formula & system & method & remark & energy to replace one tungsten atom with fluorine, referred to gaseous HF less half a molecule of H$_{2}$ and to solid tungsten [eV] \\
\hline
substitutional F at the W site 5.1 Å below the Si-terminated (112) surface of tetragonal WSi$_{2}$ & F relaxes off the site & r²SCAN+rVV10 on rescaled rev-vdW-DF2 geometries & the same calculation in rev-vdW-DF2 missed its lab check on pure metals & 3.86 \\